{"formula": "HfSiO4 on Si(001)", "case": "Si dangling bond (backed by two Si and one O) (charge -1; 0.3 Å into the Si from the interface; nearest its centre are Si at 0.0 Å, O at 1.8 Å and Si at 2.4 Å) in a stack", "xc": "PBEsol on HSE06 geometries", "remark": "atoms' shifts narrowly missed their lab check; one small model of the interface", "initial-state Si 2p binding-energy shift caused by the defect (one atom 3.7 Å from the defect's centre, the lower in value of 2 sorts there) [eV]": -0.31, "initial-state Si 2p binding-energy shift caused by the defect (one atom 3.7 Å from the defect's centre, the higher in value of 2 sorts there) [eV]": -0.13, "initial-state O 1s binding-energy shift caused by the defect (one atom 3.8 Å from the defect's centre) [eV]": -0.17, "initial-state Si 2p binding-energy shift caused by the defect (one atom 3.8 Å from the defect's centre) [eV]": -0.26, "initial-state O 1s binding-energy shift caused by the defect (one atom 3.9 Å from the defect's centre) [eV]": -0.17, "initial-state Si 2p binding-energy shift caused by the defect (mean over 2 atoms 3.9 Å from the defect's centre) [eV]": -0.23}